{"compound": "RbZnAs", "space_group": "P-6m2", "method": "PBEsol", "theoretical VBM–CBM gap [eV]": 0.23}